First-principles data

## Ca10Ge16B6O51 in Pba2
r²SCAN+D3 results
lattice constant a: 15.069 Å
lattice constant b: 26.293 Å
lattice constant c: 4.707 Å

## zinc-blende BeSe
LAK results
lattice constant a: 5.199 Å
expt.: a = 5.11 Å (zincblende)